Calculated properties

1. CoErC2 in Amm2, neutral missing Co atom, Co-rich chemical potentials: DFT (r2SCAN) E_f 1.40 eV
2. FeV3Ti2 in R-3m, neutral missing Ti atom, Ti-rich chemical potentials: DFT (r2SCAN) (remark: ends as V on Ti's site beside a vacancy of V) E_f 3.10 eV
3. Ta5Ge3 in I4/mcm, neutral missing Ge atom, 8h site at (0.36, 0.86, 0), Ge-rich conditions: DFT (r2SCAN) E_f 1.56 eV
4. BaCuInF7 in C2/c, neutral F vacancy, site 8f at 0.12 0.38 0.01, F-rich: DFT (r2SCAN) E_f 4.16 eV
5. α-barium pentafluoroaluminate, neutral missing Al atom, Al-rich chemical potentials: DFT (r2SCAN) E_f 17.02 eV
6. magnesium cyanamide in R-3m, neutral missing C atom, C-rich chemical potentials: DFT (r2SCAN) E_f 3.75 eV
7. MgCu2SiS4 in Pmn21, neutral missing Mg atom, Mg-rich chemical potentials: DFT (r2SCAN) E_f 3.69 eV
8. SrNb2O4 in Pbcm, neutral Nb vacancy, site 4d at 0.16 0.75 0.25, Nb-rich: DFT (r2SCAN) E_f 3.69 eV
9. Y3Ag3Ga8 in Immm, neutral Ga vacancy, site 8l at 0 0.28 0.14, Ga-rich: DFT (r2SCAN) E_f 0.91 eV
10. Al9Ni3Y in R32, neutral missing Al atom, Al-rich chemical potential, lattice site 6c, frac. coords. [0, 0, 0.39]: DFT (r2SCAN) E_f 2.21 eV
11. TiZrSe4 in P2/m, neutral missing Ti atom, Ti-rich chemical potentials: r2SCAN+rVV10 E_f 6.13 eV
12. Ti4GeSi7 in I212121, neutral Ge vacancy, Ge-rich: DFT (r2SCAN) E_f 2.16 eV